DFT results

| crystal | method | Sc-Cl distance in the transition state (breaking bond) [Å] | magnitude of the transition state's imaginary frequency (rigid slab) [cm-1] | net Bader charge on the adsorbate in the transition state [e] | zero-point correction to the forward barrier [eV] |
|---|---|---|---|---|---|
| ScCl3(a) → ScCl2(a) + Cl(a) on Al3Sc(111)-Al/Sc | rev-vdW-DF2 | 3.60 | 72 | -0.78 | -0.01 |